Crystal & Space group & Case & Functional & Remark & Result \\
\hline
HfNiAgAl & F-43m & on the lattice of TiNiAgAl & WC & - & near-Fermi-level density of states (DOS, window half-width ≈ 0.2 eV) 0.403 states/eV per atom; average v_F 3.064 10⁵ m/s; largest single-site spin moment (m_max) 0.000 μB \\
3R-NbS2 & R3m & +1% uniaxial strain along [11-20] & TASK & doubtful: the average over energy may be far from the value at the Fermi level itself, and can even change the other way & near-Fermi-level density of states (DOS, window half-width ≈ 0.2 eV) 0.900 states/eV per atom \\
orthorhombic Hf₂ZrCo & Cmc2₁ & - & r²SCAN & - & near-Fermi-level density of states (DOS, window half-width ≈ 0.2 eV) 1.191 states/eV per atom \\
rhombohedral Ti₃Co₄Pt & R3̄m & - & r²SCAN & - & near-Fermi-level density of states (DOS, window half-width ≈ 0.2 eV) 0.685 states/eV per atom; polycrystalline shear modulus in the Voigt-Reuss-Hill approximation 70.85 GPa; Hill Young's modulus E_H 191.6 GPa; C11 345.8 GPa; C12 178.5 GPa; C13 140.1 GPa \\